{"compound": "bixbyite In2O3", "space_group": "Ia-3", "system": "Cr on In's site, charge +2, spin 1/2, on the In site with 6 O at a mean 2.19 Å, about C2 symmetry, nucleus: Cr with 6 O at 1.73 to 2.24 Å, part of the defect and with the most spin", "method": "r²SCAN on HSE06 geometries", "remark": "transition-metal guests' couplings missed their lab check; the orbital term is left out, and may be large; in a test radical the isotropic part was over 25% off the all-electron value", "⁵³Cr dipolar hyperfine coupling A_dip (A∥ = A_iso + 2A_dip) [MHz]": 23.8}